Crystal  Symmetry  System  measured  Functional  Result
MnPd4H  C222, #21  (0 1 0)-oriented surface  -  DFT (r2SCAN)  workfunction 4.93 eV
Y2O2(CN2)  Fmmm, #69  -  -  DFT (r2SCAN)  atomic volume 13.4 Å³ per atom
LiSi2O3N  Pc, #7  -  -  DFT (r2SCAN)  formation energy from the elements -2.39 eV/atom
CdMn3S4  P3m1, #156  -  -  hybrid DFT (HSE06)  theoretical direct gap Eg^dir 3.13 eV
Lu2VMnC3  Cm, #8  element: Mn  -  DFT (r2SCAN)  main component Vzz of the manganese EFG tensor -6.63 10²¹ V/m²; asymmetry parameter of the electric field gradient at the manganese site 0.05; ⁵⁵Mn nuclear quadrupole coupling constant 52.93 MHz; highest nuclear quadrupole resonance (NQR) frequency of manganese-55 15.87 MHz
Cu2Ru2O5  P1, #1  -  -  DFT (r2SCAN)  net magnetization 0.01 μB/atom
ZrOS  P-62m, #189  -  ZrOS (cubic, P213): density 4.87 g/cm³  DFT (r2SCAN)  theoretical density 5.66 g/cm³; decomposition energy ΔEd (compound minus competing phases) 388 meV per atom; cohesive energy per atom 6.24 eV/atom
Mg5Si  R-3m, #166  -  -  DFT (r2SCAN)  formation energy from the elements 0.10 eV/atom
TiFeBe4  P63mc, #186  -  -  DFT (r2SCAN)  atomic volume 9.3 Å³ per atom
PtSi3  R-3m, #166  -  -  DFT (r2SCAN)  net magnetization 0.00 μB/atom
Ge2ON2  C2/m  -  -  DFT (r2SCAN)  bulk modulus B0 216 GPa
Fe3O4  Ama2  -  Fe3O4 (Fd-3m): formation enthalpy -1118.4 kJ/mol  r2SCAN+U  formation energy from the elements -1.61 eV/atom
Ti2WO6  P-421m, #113  -  -  r2SCAN+U  theoretical density 6.38 g/cm³; DOS at the Fermi level 0.015 per eV per atom
Mo2N  Fd-3m, #227  -  Mo2N (phase not stated): band gap 0 eV (a metal, no gap)  DFT (r2SCAN)  theoretical bandgap 0.00 eV
Au4Bi2S  Pm  -  -  r2SCAN+rVV10  formation energy from the elements -0.06 eV/atom
V2NiCu  Pm  -  -  DFT (r2SCAN)  net magnetization 0.02 μB/atom
MnHf2TaN5  P1  -  -  DFT (r2SCAN)  atomic volume 12.7 Å³ per atom
MnFe2Co2  R-3m, #166  -  -  DFT (r2SCAN)  theoretical density 8.02 g/cm³; decomposition energy ΔEd (compound minus competing phases) 66 meV per atom; cohesive energy per atom 4.55 eV/atom; DOS at the Fermi level 0.32 per eV per atom
Pb2TiO5  Ima2  -  -  r2SCAN+rVV10  atomic volume 13.5 Å³ per atom
H2Si2O3  P321, #150  -  -  G0W0 from r2SCAN, before the exciton  theoretical Eg (G0W0, no excitonic correction) 10.73 eV
Ni2ScNbO6  P21/c  -  -  r2SCAN+U  net magnetization 0.00 μB/atom
MnPdGa  P63/mmc, #194  -  -  DFT (r2SCAN)  atomic volume 14.9 Å³ per atom
GdIrO3  Pnma, #62  -  -  DFT (r2SCAN)  atomic volume 11.8 Å³ per atom
Ti3WN6  Pm, #6  -  -  DFT (r2SCAN)  net magnetization 0.00 μB/atom
Au2Ir2Te5  Pm, #6  -  -  r2SCAN+rVV10  net magnetization 0.00 μB/atom
In2WO6  P321  -  -  r2SCAN+rVV10  modulus of elasticity in shear 65 GPa; E-modulus 172 GPa
Ge2Si  C2/m  -  -  DFT (r2SCAN)  atomic volume 21.8 Å³ per atom
infinite-layer SrFeO2  -  -  -  r2SCAN+U  bulk modulus B0 116 GPa
Cu4MoO5  P42nm, #102  -  -  DFT (r2SCAN)  atomic volume 13.0 Å³ per atom
HgCd2TeSe2  Imm2, #44  (1 3 2)-oriented surface  -  DFT (r2SCAN)  E_surf 0.27 J m-2
MgFeInO4  P2/m  -  -  r2SCAN+U  site magnetic moment (max.) 3.85 μ_B; saturation magnetization 0.00 T; energy gain of the FM state over the most stable alternative spin configuration -98.1 meV per magnetic atom
RuSi2O7  P1, #1  -  -  r2SCAN+rVV10  formation energy from the elements -2.16 eV/atom